Simulation summary

ωB97M-V/SMD//B3LYP-D4 predicts that the third transition state in the aqueous cleavage of the Hf-N bond of Hf(OH)3-NH2 (a cluster model of the oxidised surface of a nitride of Hf) by H2O2 (keeping its O-O bond) (3 further explicit waters, etchant at 1 mol/L, a path on which the metal first binds the new group; at this point: 2 H transfers) has a Hf-N Wiberg bond order (bond to the leaving group) of 0.34, an intrinsic atomic orbital charge on the central Hf of 1.67 e and an intrinsic atomic orbital charge on the leaving N of -0.79 e.